Simulation summary

| compound | case | functional | remark | quadrupole coupling C_Q of ⁷¹Ga [MHz] |
|---|---|---|---|---|
| low-density amorphous InGaZnO$_{4}$ (5.53 g/cm³) | Ga atom (bonded to 4 O; 2.26 Å from the defect) at interstitial H (charge -1; as a hydroxyl; nearest metals Ga at 2.3 Å, Zn at 2.4 Å, Zn at 2.7 Å, Ga at 2.8 Å and In at 2.9 Å) | HSE06 on r2SCAN geometries | such values missed their lab check; a learned potential made the glass; metals trap two of the electrons, and in HSE06 such forms are almost never as stable as charge +1 | 22.2 |